First-principles data

TaVCr (space group Imma, orthorhombic), partner: Zn(0001), face: (0 1 0) by GGA-PBEsol → work of adhesion to Zn(0001) (PBEsol) 3.76 J/m2, wetting ratio W<sub>ad</sub>/2γ with Zn(0001) (PBEsol) 3.89